Calculated properties

Calculations on CrCuS2 in #160 (under biaxial strain of +3% in the (0001) plane, other dimensions fixed) with r2SCAN meta-GGA yield a lowest q = 0 optical phonon frequency ν_opt (minus sign if imaginary) of 65.99 cm-1. Calculations on BiGaSe2Te in R3m with PET-MAD-S 1.6+D3(BJ) (machine-learned potential) yield a lowest q = 0 optical phonon frequency ν_opt (minus sign if imaginary) of -36.91 cm-1. Calculations on TaFePb2O6 in #25 with PET-OMat-S (machine-learned potential) (remark: not the ground state) yield a lowest q = 0 optical phonon frequency ν_opt (minus sign if imaginary) of -31.44 cm-1. With DFT (PBEsol), we obtain for ordered BeSe0.25Te0.75 in #115 a lowest q = 0 optical phonon frequency ν_opt (minus sign if imaginary) of 75.86 cm-1, an average ε∞ of 7.261 and a static refractive index n(0) averaged over directions of 2.695. With PET-MAD-S 1.6 (machine-learned potential), we obtain for CsCl-type RuSi in #221 (biaxially strained by -1.5% in the (110) plane) a lowest q = 0 optical phonon frequency ν_opt (minus sign if imaginary) of 232.6 cm-1. Calculations on Nb7Zr in #10 with ADP (force field) yield a lowest q = 0 optical phonon frequency ν_opt (minus sign if imaginary) of 71.69 cm-1. With MACE-MPA-0+D3(BJ) (machine-learned potential), we obtain for NaRbSeO4 in #164 a lowest q = 0 optical phonon frequency ν_opt (minus sign if imaginary) of -39.34 cm-1. With DFT (PBEsol), we obtain for B2AsSb in #115 a lowest q = 0 optical phonon frequency ν_opt (minus sign if imaginary) of 152.2 cm-1. With GFN1-xTB (tight binding), we obtain for Si3Ge2Sn in #156 (biaxially strained by +2.4% in the (0001) plane) a lowest q = 0 optical phonon frequency ν_opt (minus sign if imaginary) of 41.28 cm-1. Calculations on ordered Mg0.5Zn0.5O in #156 with PET-OMat-S (machine-learned potential) yield a lowest q = 0 optical phonon frequency ν_opt (minus sign if imaginary) of 131.6 cm-1. With DFT (PBEsol), we obtain for tausonite (TiSrO3) (biaxially strained by +2% in the (001) plane) a lowest q = 0 optical phonon frequency ν_opt (minus sign if imaginary) of -190.6 cm-1 and an average ε∞ of 6.431. In the lab, unstrained TiSrO3 (perovskite, Pm-3m) shows an electronic permittivity of 5.2. With PET-OMat-S (machine-learned potential), we obtain for Ru2TaTi in #123 (+2% uniaxial deformation along [001], cell otherwise fixed) a lowest q = 0 optical phonon frequency ν_opt (minus sign if imaginary) of 119.3 cm-1. With PET-OMat-S (machine-learned potential), we obtain for Sn2Ge2Se3Te in #47 a lowest q = 0 optical phonon frequency ν_opt (minus sign if imaginary) of -122.7 cm-1. With PET-MAD-S 1.6 (machine-learned potential), we obtain for ZnCdSeTe in #160 (+0.5% [1-100] uniaxial strain) a lowest q = 0 optical phonon frequency ν_opt (minus sign if imaginary) of 39.17 cm-1. With DFT (PBEsol), we obtain for K2ClBr in R-3m (-1% biaxial strain in the (0001) plane) a lowest q = 0 optical phonon frequency ν_opt (minus sign if imaginary) of 87.26 cm-1 and an average ε∞ of 2.530. With MACE-MPA-0 (machine-learned potential), we obtain for rutile FeF2 in #136 (sheared by +3.38% between the [110] and [001] axes) a lowest q = 0 optical phonon frequency ν_opt (minus sign if imaginary) of 71.35 cm-1.